FeNiCo$_{6}$Al$_{4}$ [Pmmm] (1/1 SL) was studied in PBEsol, where its average volume per atom equals 11.1 Å3/atom.
ordered Fe$_{2}$TiSi$_{0.5}$Ge$_{0.5}$ [P4/nmm] (2/2 SL) was studied in PBEsol, where its average volume per atom equals 11.4 Å3/atom.
ordered Ba$_{1.5}$Sr$_{1.5}$SnO [R$\bar{3}$m] (1/1 SL) was studied in LDA, where its average volume per atom equals 27.9 Å3/atom.
Within r²SCAN, YInN [P3m1] (2 + 2 superlattice) is found to have an average volume per atom of 18.4 Å3/atom.
Within r²SCAN, PdCd$_{4}$Au$_{2}$ [P$\bar{4}$m2] is found to have an average volume per atom of 20.0 Å3/atom.
Within PBEsol, Zr4FeCo [I422] is found to have an average volume per atom of 17.9 Å3/atom.
Within PBEsol, Ta$_{2}$Nb$_{2}$C$_{3}$ [R$\bar{3}$m] (2/2 SL) is found to have an average volume per atom of 12.2 Å3/atom.
Within r2SCAN+rVV10, ordered Sr$_{3}$Sn$_{0.5}$Si$_{0.5}$O [P4/mmm] (1/1 SL) is found to have an average volume per atom of 26.0 Å3/atom.